Simulation summary

| Crystal | Symmetry | System | Functional | Remark | Result | measured |
|---|---|---|---|---|---|---|
| Al₄Ga₂Sb₃As₃ | P3m1, No. 156 | - | HSE06 | - | theoretical minimum vertical band gap 0.968 eV | - |
| Mn6CoNi | P-6m2 | - | PET-OMat-S (machine-learned potential) | - | enthalpy of formation 0.0 eV per atom | - |
| Cd₃SnS₄ | Pm, No. 6 | - | TM | doubtful | hole eff. mass (directional harmonic avg.) 1.104 m0 | - |
| Zn₇Ru | Fm3̄m, No. 225 | - | HSE06 | - | theoretical band gap Eg 0.0 eV | - |
| CuCoTi₂ | P4/mmm, No. 123 | - | r²SCAN | doubtful | average DOS within approximately ±0.2 eV of the Fermi level 0.620 states/eV per atom; mean Fermi velocity ⟨vF⟩ 3.297 10⁵ m/s; maximum atom-resolved spin moment 1.529 Bohr magnetons | - |
| GaAlAu₂SSe₃ | P1, No. 1 | - | r²SCAN | - | hole eff. mass (directional harmonic avg.) 0.445 m0; Voigt–Reuss–Hill shear modulus 15.37 GPa; Hill-averaged Young's modulus 39.14 GPa; νH 0.273; longitudinal wave velocity of the polycrystalline aggregate 2.734 km/s | - |
| tungsten oxydichloride | C2/m, No. 12 | at 3 GPa | r2SCAN+rVV10 | - | unit-cell edge length a 12.18 angstrom; b-axis length 3.774 angstrom; c-axis length 6.373 angstrom; crystallographic density Dx 6.376 g/cm³; mean nearest-neighbour distance 2.154 angstrom; minimum first-shell coordination distance d_min of W 1.889 angstrom | WOCl2 (monoclinic) at ambient pressure: density = 5.92 g/cm³ |
| Zn₃Hg₃Se₄Te₂ | Cm, No. 8 | - | PET-MAD-S 1.6+D3(BJ) (machine-learned potential) | - | V/N 28 Å^3/atom | - |
| In₃Ag₄MgCa₂ | P4̄m2, No. 115 | - | HSEsol | - | lowest zone-center optical phonon frequency (negative if imaginary) 41.96 cm⁻¹ | - |
| C38H40Cl6N6O2S2 | P-1 | - | PET-OMAD-S+D3(BJ) (machine-learned potential) | doubtful: the cell isn't fully relaxed | lowest zone-center optical phonon frequency (negative if imaginary) 34.79 cm⁻¹ | - |
| MnFeCo3Ni3 | P4mm | +3.6% biaxial strain in the (001) plane | PBEsol | - | net magnetization 1.4 Bohr magnetons per atom | - |
| SnPb₂S₃ | Pmmn, No. 59 | - | PBEsol | - | enthalpy of formation -0.5 eV per atom | - |